Calculated properties

Task: estimate the DFT-r2SCAN result for Ca5PdGa2 in I4/mcm, tetragonal.
Answer: resistivity × MFP, worst axis 30.8 ×10⁻¹⁶ Ω m²

Task: estimate the DFT-r2SCAN result for NaPd2Ge2 in I4/mmm, tetragonal.
Answer: resistivity × MFP, worst axis 13.6 ×10⁻¹⁶ Ω m²